Calculated properties

Task: estimate the r²SCAN result for Cs$_{11}$La$_{13}$N$_2$Se$_6$S$_{17}$ (Pm).
Answer: net magnetic moment μ 0.0 μB per atom

Task: estimate the r²SCAN+rVV10 result for ordered In$_{0.875}$Al$_{0.125}$As(100) (F$\bar{4}$3m).
Answer: E$_{surf}$ 0.9 J m-2